Calculated properties

AgPbF3 (R3c)
functional: DFT-r2SCAN
mean atomic volume: 16 Å³/atom

Ca3Zr2Ta2O12 (R3, no. 146)
functional: DFT-HSE06
mean atomic volume: 13 Å³/atom